Crystal  Symmetry  Theory  Eg used (HSE06+SOC) [eV]
Cd2HgMgSe4  I-42m  r2SCAN's bands fitted to HSE06's (with spin-orbit coupling)  1.50